Calculated properties

With DFT-r2SCAN, we obtain for ZrReB₃ (space group No. 63) a formation energy of -0.7 eV/atom.
Calculations on HfAuGeAs (space group No. 129) with DFT-r2SCAN yield a formation energy of -0.4 eV/atom.